Calculated properties

1. Fe3Ta(0 1 0) surface (Cmcm): DFT (r2SCAN) specific surface energy 2.53 J/m2
2. Ni2Co3Fe(11-20) surface (P-62m): DFT (r2SCAN) specific surface energy 2.32 J/m2
3. Al2SrSi2(01-11) surface (P-3m1): DFT (r2SCAN) specific surface energy 0.62 J/m2
4. RuSr2O5(1 0 1) surface (Pnma): DFT (r2SCAN) specific surface energy 0.57 J/m2
5. Ni9Ge (P4/m), (111) surface: DFT (PBEsol) specific surface energy 2.45 J/m2
6. Al3Co20B6(1 0 0) surface (Fm-3m): DFT (r2SCAN) specific surface energy 2.62 J/m2
7. Mo3VLi2N6(10-12) surface (P6322): DFT (r2SCAN) specific surface energy 2.64 J/m2
8. FeMnAs(10-11) surface (P-62m): DFT (r2SCAN) specific surface energy 0.97 J/m2
9. AlCo5Si2(1 1 2) surface (Immm): DFT (PBEsol) specific surface energy 2.29 J/m2
10. mullite-type Fe4Bi2O9(1 1 0) surface: DFT (r2SCAN) specific surface energy 0.95 J/m2
11. MnFeCo (I4mm), (110) surface: DFT (r2SCAN) specific surface energy 2.19 J/m2
12. MgB12H9 (P1), (001) surface: DFT (r2SCAN) (remark: may be polar) specific surface energy 0.58 J/m2
13. AlFe2NbC2(10-10) surface (P63/mmc), nonmagnetic calculation: DFT (PBEsol) specific surface energy 2.11 J/m2
14. Sc2ZrO (Cmmm), (021) surface: DFT (r2SCAN) specific surface energy 1.42 J/m2
15. AuPd6CoSe4S4(2 1 0) surface (P-4): DFT (PBEsol) specific surface energy 0.71 J/m2
16. S (P3121), (11-20) surface: r2SCAN+D4 specific surface energy 0.12 J/m2
17. Fe3Lu(10-11) surface (R-3m): DFT (r2SCAN) specific surface energy 1.95 J/m2
18. MnP-type PtGe(1 0 1) surface (Pnma): DFT (PBEsol) specific surface energy 1.25 J/m2
19. wurtzite LiBr (P63mc), (11-20) surface: DFT (r2SCAN) specific surface energy 0.21 J/m2
20. RuMnCa2O6(1 1 1) surface (P21/c): DFT (r2SCAN) specific surface energy 1.36 J/m2
21. GaTi2SbO8 (Immm), (110) surface: DFT (r2SCAN) specific surface energy 1.16 J/m2
22. Fe3VScLu(2 1 0) surface (P213): DFT (r2SCAN) specific surface energy 2.04 J/m2
23. C14 Laves phase Fe2Ta(10-11) surface: DFT (r2SCAN) specific surface energy 2.97 J/m2
24. Ti2CrN3(0 0 1) surface (Immm): DFT (PBEsol) specific surface energy 1.32 J/m2